| Formula | System | Functional | Bond length N-Cu (at the defect) [Å] |
|---|---|---|---|
| wurtzite zinc oxide | substitutional N on the O site complexed with substitutional Cu on the Zn site (NO–CuZn), q = -1, C3v | PBEsol at r2SCAN's lattice | 1.880 |